First-principles data

compound, case, functional, remark, result
clean GaAs(110), "Cl atom (bonded to Ti, and to Ga of the surface; one of 2 alike) of intact adsorbed TiCl4, surface coverage 0.74 nm⁻²", r2SCAN+rVV10, -, bond length Cl-Ti 2.49 Å; bond length Cl-Ga (to the surface) 2.36 Å; height above the adsorbate-free surface's top heavy atom 1.6 Å
bare TiN(100), "Cl atom (bonded to Ti of the surface) of the adsorbed product of the step TaCl5 → TaCl4* + Cl*, coverage 0.86 per nm²", r2SCAN+rVV10, the product may have lower forms, bond length Cl-Ti (to the surface) 2.34 Å; height above the adsorbate-free surface's top heavy atom 2.4 Å
fluorine-terminated m-HfO2(001) with a bridging F density of 7.6 nm⁻², "Cl atom (bonded to Ti, and to Hf of the surface; one of 2 alike) of intact adsorbed TiCl4, surface coverage 0.95 nm⁻²", r2SCAN+rVV10, "one of several forms of this termination; the surface is metastable, as it has a lower form", bond length Cl-Ti 2.38 Å; bond length Cl-Hf (to the surface) 2.69 Å; height above the adsorbate-free surface's top heavy atom 1.3 Å